Calculations on the Va_O defect in rutile titanium dioxide (charge 0, spin 1, about C1 symmetry, nucleus: O with 3 Ti at 1.88 to 2.03 Å, 2.03 Å from the atom with the most spin) with r2SCAN on HSE06 geometries (remark: in a test radical the isotropic part was over 25% off the all-electron value) yield an isotropic ¹⁷O hyperfine coupling a of 1.82 MHz and an axial ¹⁷O hyperfine coupling b (A∥ = a + 2b) of -0.96 MHz.
With PBE0-D3(BJ)//ωB97X-D3(BJ), we obtain for the gas-phase dissociative ionization e⁻ + P(iPr)Cl2 → P(iPr)Cl⁺ + Cl + 2 e⁻ (remark: not checked against measurements) a thermochemical threshold energy at 0 K of 11.32 eV.
Calculations on the ligand transfer F* + GaCl3 → Cl* + GaFCl2, which hands Cl to a top Al atom (originally bonded to 5 F) on α-AlF3(01-12) at its fivefold site (1.92 nm² cell) with RPBE//r2SCAN+rVV10 (remark: not checked against measurements) yield an adsorption energy before reaction (negative if bound) of -0.12 eV.
Calculations on a RuAl/Hf0.5Zr0.5O2/RuAl capacitor (polar Pca2_1 (001) film, (110) electrodes, short-circuited) (ferroelectric: ordered alloy, 8 cation layers, single domain, electrodes: CsCl-type RuAl strained to the ferroelectric, interfaces: abrupt, polarization reference: cubic fluorite) with LDA on r2SCAN+rVV10 geometries (remark: the same calculation in r2SCAN+rVV10 missed its lab check; includes any change in the interface's bonding) yield a change in the electron barrier on polarization switching (pointing away from the electrode minus toward it) of 0.12 eV.
Calculations on the cleavage of the Si–N bond by aqueous F⁻ in the Si(OH)3-NHBH2 cluster model of SiBN (with 3 extra explicit water molecules and 1 M etchant, via an associative route) with ωB97M-V/C-PCM//B3LYP-D4 (remark: this method missed its lab check) yield a Gibbs energy of the reactant complex relative to the separated reactants (25 °C) of 1.7 kJ/mol, a Gibbs energy of the first transition state relative to the separated reactants (Si-F forms, 25 °C) of 37.3 kJ/mol, a Gibbs energy of the intermediate relative to the separated reactants (adduct, 25 °C) of 22.3 kJ/mol, a Gibbs energy of the second transition state relative to the separated reactants (Si-N breaks and H transfer, 25 °C) of 84.2 kJ/mol and a Gibbs energy of the product complex relative to the separated reactants (25 °C) of -20.0 kJ/mol.
With r2SCAN-D4//ωB97X-D3(BJ), we obtain for the product complex of the gas-phase silylation Cu(P(CH3)3)Cp + SiH4 → Cu(P(CH3)3)(SiH3) + CpH (S = 0) (remark: not checked against measurements) an enthalpy at 298 K relative to the separated reactants of 15.9 kJ/mol.
With transition-state theory on ωB97M-V//r2SCAN+rVV10 (no better than guessing on published processes), we obtain for the initial uptake of tricarbonyl(trimethylenemethane)ruthenium after the inhibitor acetylacetone (enol) (100 Pa; a full layer wherever it stays) on amorphous Si3N4 with 4.3 NH2 and 4.3 NH per nm² versus amorphous SiO2 with 4.1 OH per nm² (precursor at 10 Pa) (remark: r2SCAN+rVV10 missed its lab check on sticking probabilities; first steps on ideal surfaces, not a film's selectivity; one patch of a glass that a learned potential made; the limits are for a further step that takes 1 s or no time; the reference surface relaxed to a lower form; the slab has a lower form; this approach missed its lab check on selectivity) a lower limit of log10 of the uptake rate on Si3N4 over that on SiO2 (150 °C) of -6.0, a lower limit of log10 of the uptake rate on Si3N4 over that on SiO2 (250 °C) of -5.3, a lower limit of log10 of the uptake rate on Si3N4 over that on SiO2 (350 °C) of -5.0, a upper limit of log10 of the uptake rate on Si3N4 over that on SiO2 (150 °C) of -4.7, a upper limit of log10 of the uptake rate on Si3N4 over that on SiO2 (250 °C) of -2.6 and a upper limit of log10 of the uptake rate on Si3N4 over that on SiO2 (350 °C) of 0.0.
Calculations on Mn segregated to the Σ3(110) twist grain boundary of bcc Mo (area per solute atom of 0.84 nm²) with RPBE (remark: only its sign in r2SCAN was checked against measurements) yield a Rice-Wang change in the work of separation per solute atom (negative if embrittling) (solute at its most stable site on either fracture surface) of -0.35 eV.
With r²SCAN, we obtain for the Σ = 3 (331)/(5 5 11) asymmetrical tilt boundary about [1-10] in silicon with the diamond cubic structure a shortest Si-Si distance of 2.31 Å.
Calculations on Al on Ge's site in rutile GeO2 (P42/mnm) (in its lowest form at each charge) with DD-r2SCAN (remark: not checked against measurements) yield a lowest principal value of the elastic dipole (positive if it expands the crystal) (charge -1, Fermi level at the valence band top) of -1.8 eV, a middle principal value of the elastic dipole (positive if it expands the crystal) (charge -1, Fermi level at the valence band top) of -0.7 eV and a highest principal value of the elastic dipole (positive if it expands the crystal) (charge -1, Fermi level at the valence band top) of 2.4 eV.
With r²SCAN, we obtain for nitrogen substituting for oxygen in amorphous gallium zinc oxide with Ga:Zn = 2:1 (at the position of a host O atom formerly bound to Ga (1.86 Å), Ga (1.92 Å) and Ga (2.02 Å)) (remark: a learned potential made the glass; not checked against measurements, and a related check on crystals missed; a single hole may be bound too weakly; one site in one model; includes a lasting rearrangement of the glass) an effective correlation energy U of 0.37 eV.
With scalar-relativistic ωB97M-V, we obtain for an isolated pair of neutral Fe and Sb atoms (lowest electronic state found, relative to the separate atoms) (remark: not checked against measurements) an interaction energy (2.2 Å apart) of -0.780 eV.
Calculations on low-density amorphous InGaZnO4 (mass density 4.75 g/cm³) containing an O_i defect (charge state -1, bonded neighbors of O: Zn (1.99 Å), Zn (2.09 Å), In (2.16 Å)) with r²SCAN (remark: a learned potential made the glass; a lower form of another sort isn't counted) yield a Bader charge of that O of -1.07 e.
Calculations on the reaction O-H* + HfCp2Cl2 → O-Hf(C5H5)2Cl* + HCl (HfCp2Cl2 = dichlorobis(cyclopentadienyl)hafnium) at a full inhibitor layer of butanethiol (bound by BuSH + OH* → C4H9S* + H2O; 3.3 per nm²), less one molecule per cell, on amorphous HfO2 with 6.7 OH per nm² (1.19 nm² cell, gas at 10 Pa) with transition-state theory on optB88-vdW//r2SCAN+rVV10 (remark: not checked against measurements; from a constrained structure, not a true saddle; one patch of a glass that a learned potential made; with estimated vibrations) yield a log10 of the net rate per site in s⁻¹, ignoring competing reactions (150 °C) of 4.1, a log10 of the net rate per site in s⁻¹, ignoring competing reactions (250 °C) of 4.1 and a log10 of the net rate per site in s⁻¹, ignoring competing reactions (350 °C) of 4.0.
With ωB97M-V//PBE0-D3(BJ), we obtain for the gas-phase reaction GeMe(NH2)3 → Ge(NH2)3 + Me a bond dissociation enthalpy at 298 K of 324.8 kJ/mol, a Gibbs energy of reaction at 298 K and 1 bar of 278 kJ/mol, a Gibbs energy of reaction at 500 K and 1 bar of 246 kJ/mol and a Gibbs energy of reaction at 700 K and 1 bar of 213 kJ/mol.
Calculations on the reaction Ru(chd)* + O* → Ru(cyclo[CH2CHCHCHCHCH])* + OH* on Ru(0001) (chd: 1,3-cyclohexadiene) with harmonic transition-state theory on RPBE//rev-vdW-DF2 yield a log10 of the forward rate constant in s⁻¹ (200 °C, per site at unit coverages) of -0.3, a log10 of the forward rate constant in s⁻¹ (300 °C, per site at unit coverages) of 2.0, a log10 of the forward rate constant in s⁻¹ (400 °C, per site at unit coverages) of 3.7 and a log10 of the backward rate constant in s⁻¹ (300 °C, per site at unit coverages) of 9.8.
With r²SCAN, we obtain for the Va_Al defect in ScAl intermetallic (Pm-3m, #221) a relaxation volume (216-site supercell) of -3.4 Å³ and a distance from the vacant site to the nearest Sc atom of 2.80 Å.
With rev-vdW-DF2, we obtain for one Sr atom on free-standing pristine monolayer 1H-TaS2 (where it lands, in a periodic sheet of 48 atoms) a work function (on the atom's side) of 4.23 eV.
Calculations on the reaction H* + H* → H2(g) (recombinative desorption) at two top atoms that surface each other across a trough (Ge-H and Sn-H) on H-covered Ge(110) (1.36 nm² cell) with rev-vdW-DF2//r2SCAN+rVV10 (remark: not checked against measurements) yield a reaction energy (to the separated products) of 0.85 eV, a reaction energy (to the adsorbed products, before desorption) of 0.81 eV and a desorption energy of the gaseous product of 0.04 eV.
Calculations on the reaction of the HF2⁻ anion with Ge(OH)2F–SiH3 (model compound for SiGe) that cleaves the Ge–Si linkage in water (with 3 extra explicit water molecules and 1 M etchant, via an associative route) with r2SCAN-D4/SMD//B3LYP-D4 (remark: this method missed its lab check) yield a Gibbs energy of the third intermediate relative to the separated reactants (with the bond broken and a new group on the center, 25 °C) of 123.0 kJ/mol, a Gibbs energy of the fourth transition state relative to the separated reactants (2 H transfers, 25 °C) of 121.1 kJ/mol and a Gibbs energy of the product complex relative to the separated reactants (25 °C) of -30.4 kJ/mol.
Calculations on nickel monoaluminide (Pm-3m, #221) (ideal stoichiometry) with RPBE + transition-state theory with r2SCAN vibrations (remark: the same calculation in r2SCAN missed its lab check on diffusion in compounds; a lower path may exist) yield a Arrhenius activation energy at 300 °C of the net-transport (not tracer) diffusivity of whole formula units of 2.98 eV, a log10 of the net-transport (not tracer) diffusivity of whole formula units in cm²/s at 100 °C of -40.5, a log10 of the net-transport (not tracer) diffusivity of whole formula units in cm²/s at 300 °C of -26.4 and a log10 of the net-transport (not tracer) diffusivity of whole formula units in cm²/s at 400 °C of -22.5.
Calculations on the gas-phase reaction AlH2Cl → AlH2 + Cl with a collision-limit estimate on ωB97M-V//PBE0-D3(BJ) (remark: not checked against measurements) yield a log10 of an upper bound on the high-pressure rate constant in s⁻¹ (200 °C) of -39.7, a log10 of an upper bound on the high-pressure rate constant in s⁻¹ (300 °C) of -29.9 and a log10 of an upper bound on the high-pressure rate constant in s⁻¹ (400 °C) of -23.1.
Calculations on the gas-phase reaction AlCl3(NCMe) → AlCl3 + MeCN (NCMe: acetonitrile) with PBE0-D3(BJ) (remark: this method missed its lab check) yield a bond dissociation enthalpy at 298 K of 121.1 kJ/mol and a reaction entropy at 298 K and 1 bar of 140 J/(mol K).
With r2SCAN+rVV10, we obtain for the reaction HfCl4 → HfCl3* + Cl* at a full inhibitor layer of diethyl disulfide (bound by Et2S2 → 2 C2H5S*; 2.7 per nm²), less one molecule per cell, on bare W(110) (1.48 nm² cell) (remark: not checked against measurements; the inhibitors move aside, over an unknown barrier) a reaction energy (from the separated reactants to the adsorbed products) of -2.51 eV.
Calculations on a Si atom (bonded to 1 N at 1.67 Å and 3 C at 1.89 to 1.90 Å; bonded to the added N; 5.7 Å into the 4H-SiC from the interface at the Si face (0001) of 4H-SiC) at a C vacancy with 3 N in place of 3 Si beside it (charge -3; 3.8 Å into the 4H-SiC from the interface at the Si face (0001) of 4H-SiC) in a stack of SiO2 on the polar faces of 4H-SiC with HSE06 ΔSCF (remark: atoms' shifts narrowly missed their lab check; one small model of the interface; includes a wider rearrangement of the stack; atoms move off their sites; the frozen core made Si's shifts 12% too large in test molecules) yield a core-level Si 2p binding-energy shift (relative to the same atom without the defect) of -0.96 eV.
With harmonic transition-state theory on RPBE//rev-vdW-DF2, we obtain for the reaction NH* → H* + N* on N/Ti-terminated TiN(100) a log10 of the forward rate constant in s⁻¹ (200 °C) of -14.2, a log10 of the forward rate constant in s⁻¹ (300 °C) of -9.6, a log10 of the forward rate constant in s⁻¹ (400 °C) of -6.3 and a log10 of the backward rate constant in s⁻¹ (300 °C, per site at unit coverages) of 5.3.
Calculations on the initial uptake of tetrakis(dimethylamido)hafnium after the inhibitor trichloro(propyl)silane (100 Pa; a full layer wherever it stays) on bare W(110) versus amorphous Si3N4 with surface densities of 4.3 nm⁻² NH2 and 4.3 nm⁻² NH (precursor partial pressure 10 Pa) with transition-state theory on r2SCAN+rVV10 (no better than guessing on published processes) (remark: this method missed its lab check on sticking probabilities; first steps on ideal surfaces, not a film's selectivity; one patch of a glass that a learned potential made; the limits are for a further step that takes 1 s or no time; the slab has a lower form; this approach missed its lab check on selectivity; uptake on Si3N4 is rough; uptake on W(110) is rough) yield a lower limit of log10 of the uptake rate on W(110) over that on Si3N4 (250 °C) of 23.5 and a upper limit of log10 of the uptake rate on W(110) over that on Si3N4 (250 °C) of 27.0.
Calculations on an N atom (in C6H14NSi; bonded to 2 C and Si) of reacted SiH3(NiPr2) (split into C6H14NSi (on Ir and O), 2 × H (on Ir) and OH (with O from the slab, with no bond to the surface)) on Ir(111), with a quarter layer of O in fcc hollows (2×2) (coverage 0.98 per nm²) with RPBE ΔSCF on r2SCAN+rVV10 geometries (remark: not checked against measurements; other products may be lower) yield a core-level N 1s binding-energy shift (relative to N bonded to 2 C and Si in gaseous SiH3(NiPr2), after adding the adsorbate-free surface's work function) of -0.68 eV.
Calculations on the Ga_N defect in hexagonal gallium nitride (charge +1, spin 3/2, about C3v symmetry, nucleus: Ga with 3 N at 1.92 Å and 1 Ga at 2.33 Å, 2.33 Å from the atom with the most spin, mean of 3 alike) with r2SCAN on HSE06 geometries (remark: the isotropic part lacks core polarization; in a test radical the isotropic part was over 25% off the all-electron value) yield an isotropic ⁶⁹Ga hyperfine coupling a of 108 MHz and an axial ⁶⁹Ga hyperfine coupling b (A∥ = a + 2b) of 24.7 MHz.
Calculations on Si-N bond scission by aqueous HCl in Si(NH2)2F-NHSiH3 (a model cluster for Si3N4) (3 additional explicit water molecules, 1 M preassociated etchant, associative pathway) with ωB97M-V/SMD//B3LYP-D4 (remark: this method missed its lab check) yield a Gibbs energy of the third intermediate relative to the separated reactants (adduct, 25 °C) of -63.9 kJ/mol, a Gibbs energy of the fourth transition state relative to the separated reactants (Si-Cl forms, 25 °C) of 6.5 kJ/mol, a Gibbs energy of the fourth intermediate relative to the separated reactants (adduct, 25 °C) of -13.8 kJ/mol, a Gibbs energy of the fifth transition state relative to the separated reactants (Si-N breaks, 25 °C) of 9.4 kJ/mol and a Gibbs energy of the product complex relative to the separated reactants (25 °C) of -37.4 kJ/mol.
Calculations on adsorbed layer of Al atoms on Rh(111) (slab area 1.01 × 10⁻¹⁴ cm² per cell) with rev-vdW-DF2 (remark: not checked against measurements; lies above a mixture of thinner and denser layers in rev-vdW-DF2) yield a mean formation energy per adsorbate (4.0 per nm², against Al(s)) of -1.18 eV and a mean formation energy per adsorbate (6.0 per nm², against Al(s)) of -1.23 eV.
Calculations on an O atom (bonded to 2 In and 2 Zn; 3.31 Å from the defect) at an O vacancy holding one H (charge +1; as H on metal; the missing O was bonded to 2 In and 1 Zn; nearest metals Zn at 1.9 Å, In at 1.9 Å, In at 2.1 Å, Zn at 3.4 Å and Zn at 3.5 Å) in amorphous In-Zn oxide (In:Zn = 1:1) with r²SCAN (remark: such values missed their lab check; a learned potential made the glass) yield a quadrupole coupling C_Q of ¹⁷O of -2.46 MHz and a field-gradient asymmetry η of 0.87.